Calculated properties

[WC] intermetallic PdZnAl₄ (R-3m, rhombohedral), neutral Zn-on-Pd antisite, 24-atom host supercell: mean density of states in a window of roughly ±0.4 eV centred on EF = 0.307 states/eV per atom
[PBEsol] Sc₇Cl₁₀ (scandium chloride) (C2/m, monoclinic), neutral interstitial H, 51-atom host supercell: mean density of states in a window of roughly ±0.4 eV centred on EF = 0.542 states/eV per atom
[PBEsol] Ti8Mn4BeOs3 (Pm-3m) (remark: doubtful): mean density of states in a window of roughly ±0.4 eV centred on EF = 0.839 states/eV per atom, spin polarization ratio near the Fermi energy = -15.34 %, highest spin moment of any atom = 0.465 μB
[PBEsol] Nb₂CAs MAX phase: mean density of states in a window of roughly ±0.4 eV centred on EF = 0.355 states/eV per atom